{"compound": "V3Se4(10-10) slab", "space_group": "P63/m, hexagonal", "method": "PBEsol", "γ_surf [J m⁻²]": 0.66}